First-principles data

crystal  space group  system  functional  remark  result
boron arsenide  F-43m, no. 216  under a constant hydrostatic tension of 2 GPa, in tension along [100], other stresses relaxed, stress and strain counted from the hydrostatic state  r²SCAN  on a k-mesh that may miss the band edges  calculated band gap at 12.5% tensile strain 0.51 eV; calculated band gap at 15% tensile strain 0.38 eV; calculated band gap at 17.5% tensile strain 0.26 eV; calculated band gap at 20% tensile strain 0.15 eV; calculated band gap at 22.5% tensile strain 0.00 eV; calculated band gap at 25% tensile strain 0.00 eV
Al_Si defect near the polar-face SiO2/4H-SiC interface  -  1.3 Å into the amorphous SiO2 from interface 2, the C face, (000-1), of 4H-SiC against SiO2, at a site bonded to 1 C + 3 O  HSE06  one site in one model  net spin moment, q = -1 0.00 Bohr magnetons; shortest bond length of the Al atom, to O, charge state -1 1.696 Å; q_IAO(Al), charge state -1 1.24 e
transition state of the gas-phase reaction CoCp2 + Si(OCH3)(OSiH3)3 → Co(CH3O)Cp + Si(OSiH3)3(cyclo[CHCHCHCHCH])  -  doublet path, step 2 of 2; second reactant: a molecular model of a methoxy group; surface modeled: silica  ωB97X-D3(BJ)  another of the model's groups binds in the highest saddle, which may lie too low; spin-contaminated  r(Si–C) for the bond made in the reaction 1.96 Å; MBO of the Si–C bond that forms in the reaction 0.80
amorphous indium gallium zinc oxide with an atomic ratio of In:Ga:Zn = 10:1:1  -  O vacancy (charge +1; the missing O was bonded to 2 In and 1 Ga; nearest metals In at 1.8 Å, In at 2.2 Å, Ga at 2.8 Å, In at 3.2 Å and In at 3.5 Å)  HSE06  not checked against measurements; a learned potential made the glass; it may ionize in a larger cell  energy above the average of the two neighbouring charge states (positive values indicate a form that is never stable) 0.92 eV
ZB gallium arsenide  -  H_i–Vac_As pair, net spin 1 μB at charge -1 and 0 μB at charge -2  r²SCAN  one charge is never the lowest (negative U); the same atoms are lower as another defect; one vibration describes it poorly; such values missed their lab check  ħΩ (charge -1, -1/-2 configuration coordinate) 9 meV; Huang–Rhys factor in charge state -2, starting from the geometry of charge state -1 57; ħΩ (charge -2, -1/-2 configuration coordinate) 12 meV
2H-MoSe2 (P63/mmc) with Ru on 4.17% of the Mo sites (6.7×10²⁰ cm⁻³)  -  bulk layered crystal, periodic array of neutral dopants, at the undoped r2SCAN+rVV10 lattice, site symmetry mm2, no spin-orbit coupling  HSE06 on r²SCAN+rVV10 geometries  not checked against measurements; another form is close in energy, and other methods may prefer it; the valence band edge is ill-defined  calculated ⟨E⟩ − Ev of the impurity band in the bandgap 0.27 eV; calculated in-gap impurity band minimum (energy above the VBM) 0.19 eV; calculated maximum energy of the in-gap impurity band (IB), referenced to Ev 0.33 eV; in-gap impurity band (IB) occupancy 100 %; percentage ruthenium character of the dopant-induced band in the gap 14 %; fraction of the in-gap impurity band localized on the nearest neighbors of Ru 12 %
alpha-gallium nitride  -  Mn_Ga–Li_Ga pair, charge -1, Cs symmetry, local vibrational mode: the 2nd highest of 7, in a phonon gap  HSE06 at r²SCAN's lattice  its lab check passed, but had no case like this  wave number within the harmonic approximation 510 cm^-1
Si3Ge (P-4m2) with B on 1.04% of the Si sites (3.8×10²⁰ cm⁻³)  -  ordered alloy, periodic array of neutral dopants, site beside 4 Si, at the undoped r2SCAN lattice, site symmetry -42m, no spin-orbit coupling  TASK on r²SCAN geometries  the same calculation in HSE06 missed its lab check; another form is close in energy, and other methods may prefer it  m*_opt along c (rigid-band model of the undoped host at the same hole density) 0.293 mₑ; conductivity effective mass perpendicular to c for the undoped host with rigid bands at the same hole concentration 0.296 mₑ
rock-salt magnesium oxide  -  Nb_Mg, net spin 2 μB at charge +1 and 3 μB at charge 0  HISS  this method missed its lab check  ε(+/0) − Ev 5.31 eV; Ec − ε(+/0) 2.50 eV
gaseous MoCl2(PMe3)2  -  name: dichlorobis(trimethylphosphine)molybdenum  binary-encounter-Bethe (BEB) theory on G0W0 levels//ωB97X-D3(BJ)  not checked against measurements; a ground state's spin is unsure  electron-impact ionisation rate coefficient for Maxwellian electrons at kT = 2 eV 2.4e-15 m³/s; electron-impact ionisation rate coefficient for Maxwellian electrons at kT = 3 eV 1.5e-14 m³/s; electron-impact ionisation rate coefficient for Maxwellian electrons at kT = 5 eV 7.7e-14 m³/s; electron-impact ionisation rate coefficient for Maxwellian electrons at kT = 10 eV 3.4e-13 m³/s
Mg_4/NH-TiN(111) (full NH layer on the next N sites)  -  lowest form found, unreacted with the surface  r²SCAN+rVV10  this method missed its lab check; an idealized termination  energy per atom to break the cluster up completely into isolated adatoms on the surface -0.02 eV; detachment energy of one atom to an isolated adatom -0.24 eV; ΔE per atom relative to bulk metal 0.17 eV; cohesive energy per atom of the adsorbed cluster, including its bonding to the surface, vs. free atoms (positive = bound) 1.65 eV; fragmentation energy into adsorbed clusters of 2 and 2 atoms -0.23 eV
Sn-doped wurtzite ZnO with Sn on 4.17% of cation sites and charge-compensating vacancies on 4.17% of cation sites  -  stress-free, one quasi-random Zn44Sn2O48 cell, uniform polarization reversal through the layered hexagonal structure  r²SCAN+rVV10  -  average anion displacement relative to the cations 1.091 Å; average effective charge carried by an anion during switching -1.98 e
amorphous In-Ga-Zn oxide (In:Ga:Zn = 1:3:6)  -  O atom (neighbours Zn at 1.90 Å (which has 3 O), Zn at 1.95 Å (4 O), Zn at 1.98 Å (4 O), Zn at 2.04 Å (4 O); 2.84 Å from the defect) at interstitial H (charge -1; as H on metal; nearest metals Zn at 1.6 Å, Zn at 1.7 Å, Zn at 2.8 Å, Zn at 2.8 Å and Ga at 2.9 Å)  r²SCAN  such values missed their lab check; a learned potential made the glass; usually not the lowest form at this charge; includes a lasting rearrangement of the glass; the sign means little, as η is near 1  C_Q(¹⁷O) -1.25 MHz; electric-field-gradient (EFG) asymmetry η 0.92
amorphous SiO2 on amorphous InGaZnO4 (model 2)  -  O atom (bonded to 1 O at 1.44 Å, 1 Ga at 1.92 Å and 1 In at 2.34 Å; 3.2 Å from the defect's centre; 2.3 Å into the amorphous InGaZnO4 from the interface) at a Ga vacancy with added H (charge 0; 1.3 Å into the amorphous InGaZnO4 from the interface) in a stack  r²SCAN ΔSCF on HSE06 geometries  atoms' shifts narrowly missed their lab check; one small model of the interface; includes a wider rearrangement of the stack; atoms move off their sites  O 1s core-electron binding energy shift (ΔCEBE), zeroed at the interior average of the amorphous InGaZnO4 film without the defect 1.54 eV
PtO(cod)* → Pt(cod)* + O* over the Pt(111) slab  -  cod: 1,5-cyclooctadiene  harmonic transition-state theory on r²SCAN+rVV10//rev-vdW-DF2  the same calculation in rev-vdW-DF2 missed its lab check on barriers  log10(kf/s⁻¹) at 200 °C 11.5; log10(kf/s⁻¹) at 300 °C 11.7; log10(kf/s⁻¹) at 400 °C 11.8; 300 °C reverse rate constant per site at unit coverages, log10(k/s⁻¹) 6.2
rutile GeO2  P42/mnm  Al on Ge's site next to Sb on Ge's site, charge 0, atom: O with 1 Ge at 1.89 Å, 1 Al at 1.90 Å and 1 Sb at 1.93 Å, 1.9 Å from the defect  r²SCAN  -  O Bader charge q (ground state) -1.36 e; Δq_Bader(O) relative to the pristine bulk -0.07 e
3R-molybdenum disulfide  R3m, no. 160  Sc_Mo  r²SCAN+rVV10 with HSE06 band edges  less sure for a partly filled d or f shell; this method missed its lab check  ε(−/2−) − Ev 0.88 eV; Ec − ε(−/2−) 0.55 eV
amorphous indium gallium zinc oxide with an atomic ratio of In:Ga:Zn = 2:1:2  -  In atom (bonded to 5 O; 2.85 Å from the defect) at interstitial H (charge -1; as a hydroxyl; nearest metals Zn at 2.5 Å, In at 2.8 Å, In at 3.0 Å, In at 3.1 Å and Zn at 3.2 Å)  r²SCAN  not checked against measurements; a learned potential made the glass; metals trap two of the electrons, and in HSE06 such forms are almost never as stable as charge +1; without the cell's charged background, about 0.2 eV higher per unit of positive charge; with the core hole its sign may differ  initial-state In 1s core-level shift (CLS) from the mean In binding energy in the defect-free film -0.09 eV; In 1s BE shift (initial state only, same atom, defective minus pristine) 0.15 eV
hexagonal boron nitride  -  Si_B–N_B pair, at the measured lattice, charge +1  r²SCAN  -  atoms-in-molecules (AIM) charge of one nitrogen atom 2.7 Å from the defect's center -2.25 e; atoms-in-molecules (AIM) charge of one nitrogen atom 2.8 Å from the defect's center -2.29 e; atoms-in-molecules (AIM) charge of one boron atom 3.0 Å from the defect's center 2.21 e; q_Bader(B) averaged over 2 atoms 3.3 Å from the defect center 2.21 e; q_Bader(B) averaged over 2 atoms 3.4 Å from the defect center 2.23 e; atoms-in-molecules (AIM) charge of one boron atom 3.5 Å from the defect's center 2.21 e
ferroelectric o-phase (Pca21) HfO2 (001) layer between two grounded Mo-terminated MoN (0001) contacts  -  8 cation planes thick, NiAs-type MoN strained to fit the film, abrupt single-domain model, polarization counted from cubic fluorite  RPBE on r²SCAN+rVV10 geometries  the same calculation in r2SCAN+rVV10 missed its lab check; the electrode is strained by up to 5.7%; includes any change in the interface's bonding  ΔΦB for electrons (P away from electrode − P toward electrode) -0.63 eV
(Sr, Mo)-codoped t-ZrO2 (P42/nmc) with dopants on 3.12% and 3.12% of cation sites, respectively  -  stress-free, one quasi-random Zr30SrMoO64 cell  r²SCAN+rVV10  -  mean interatomic distance from Mo to its bonded neighbors 1.794 Å
amorphous In-Ga-O with In:Ga = 2:1  -  In atom (bonded to 5 O; to 6 O without the defect; 2.18 Å from the defect) at an O vacancy with one H 2.8 Å away (charge -1; as H on metal; the missing O was bonded to 2 In and 2 Ga; the metals nearest to the vacant site are In at 1.8 Å, Ga at 1.9 Å, In at 2.2 Å, Ga at 2.5 Å and Ga at 3.6 Å)  r²SCAN  not checked against measurements; a learned potential made the glass; metals trap two of the electrons, and in HSE06 such forms are almost never as stable as charge +1; includes a lasting rearrangement of the glass; without the cell's charged background, about 0.2 eV higher per unit of positive charge; with the core hole its sign may differ  initial-state In 1s core-level shift (CLS) from the mean In binding energy in the defect-free film -0.06 eV; In 1s BE shift (initial state only, same atom, defective minus pristine) 0.10 eV
a free-standing (001) film of 3 cation layers cut from polar orthorhombic (Pca21) Hf0.5Zr0.5O2  -  polar axis c, Hf and Zr in alternate planes, 1×2 cell, with 1 × (O²⁻ added on the positive face and O²⁻ taken off on the negative face) per 53 Å² cell  r²SCAN+rVV10  not checked against measurements; it may have no barrier to the lower form; only metastable  average bond length of 2-fold coordinated O at the positive polar surface 1.97 Å; average Bader charge of O_2c on the P+ surface -1.23 e; average bond length of 4-fold coordinated O at the positive polar surface 2.25 Å; average Bader charge of O_4c on the P+ surface -1.35 e
H2* dissociation to 2 H* on Ir(211) + 2.2 hfac/nm²  -  1.82 nm² cell, hfac: hexafluoroacetylacetonate  harmonic transition-state theory on RPBE//rev-vdW-DF2  it may split as it lands; the saddle is mainly another motion than the bond's breaking  log10(kf/s⁻¹) at 200 °C 11.2; log10(kf/s⁻¹) at 300 °C 11.5; log10(kf/s⁻¹) at 400 °C 11.8
the reaction CH3CH2OH* → CH2CH2OH* + H* on Ru(0001) precovered with 1.9 (Cp) per nm²  -  1.59 nm² cell  rev-vdW-DF2  this method missed its lab check on clean surfaces' barriers  activation energy from the adsorbed reactant 0.73 eV; reverse activation barrier from the separately adsorbed products 0.95 eV
gas-phase reaction Sb(CF3)3 → Sb(CF3)2 + CF3  -  -  a collision-limit estimate on ωB97M-V//PBE0-D3(BJ)  not checked against measurements  log10 k∞ (s⁻¹), upper bound, 300 °C -0.9; log10 k∞ (s⁻¹), upper bound, 400 °C 2.2
clean bixbyite-type In2O3(111)  -  etch step *OH + *OH → *O + H2O(g) (H2O forming from OH and a neighbouring OH; once the site has reacted with 2 HF), 1.78 nm² cell  r²SCAN+rVV10  not checked against measurements; the initial surface may have a lower form  rxn energy (to sep. products) 2.84 eV
β-gallium oxide  C2/m, no. 12  Vac_O–In_Ga pair, charge +1, spin 1/2, on the Ga site with 4 O at a mean 1.84 Å and the O site with 3 Ga at a mean 1.91 Å, about Cs symmetry, nucleus: O with 3 Ga at 1.85 to 1.90 Å, 3.37 Å from the atom with the most spin, mean of 2 alike  PBEsol on HSE06 geometries  this charge is never the stable one  Fermi contact hyperfine coupling a_iso of ¹⁷O -17.8 MHz; electron–nuclear dipolar coupling constant T for ¹⁷O (A∥ = A_iso + 2T) -2.65 MHz; ¹⁷O quadrupolar coupling constant CQ 6.87 MHz; spin density integrated over the atom's Voronoi cell 0.023 electrons
gaseous LaCl3(py)  -  name: trichloro(pyridine)lanthanum  binary-encounter-Bethe (BEB) theory on Hartree-Fock orbitals with an ωB97M-V threshold  not checked against measurements  electron-impact ionisation rate coefficient for Maxwellian electrons at kT = 2 eV 6.2e-16 m³/s; electron-impact ionisation rate coefficient for Maxwellian electrons at kT = 3 eV 5.4e-15 m³/s; electron-impact ionisation rate coefficient for Maxwellian electrons at kT = 5 eV 3.6e-14 m³/s; electron-impact ionisation rate coefficient for Maxwellian electrons at kT = 10 eV 1.8e-13 m³/s
diamond-cubic Ge  Fd-3m  N on Ge's site next to Sb on Ge's site, at the measured lattice, charge 0  r²SCAN  -  q_Bader(Ge) averaged over 3 atoms 2.5 Å from the defect center 0.50 e; q_Bader(Ge) averaged over 3 atoms 3.6 Å from the defect center -0.03 e; q_Bader(Ge) averaged over 6 atoms 3.9 Å from the defect center -0.01 e; q_Bader(Ge) averaged over 3 atoms 4.6 Å from the defect center -0.01 e
HfO2  Pca21  Si on Hf's site next to interstitial O, charge +2, at a 3-fold site of O, C1 symmetry, local vibrational mode: the highest of 4, an asymmetric O-O-Si stretch  PBEsol at r²SCAN's lattice  its lab check passed, but had no case like this  wave number within the harmonic approximation 927 cm^-1
amorphous Ga-Zn oxide (Ga:Zn = 1:2)  -  Ga atom (bonded to 4 O; 3.97 Å from the defect) at an O vacancy holding one H (charge -1; as H on metal; the missing O was bonded to 4 Zn; nearest metals Zn at 1.8 Å, Zn at 1.8 Å, Zn at 2.0 Å, Zn at 2.2 Å and Ga at 3.1 Å)  LAK on r²SCAN geometries  such values missed their lab check; a learned potential made the glass; it may ionize in a larger cell; metals trap two of the electrons, and in HSE06 such forms are almost never as stable as charge +1  C_Q(⁷¹Ga) 13.2 MHz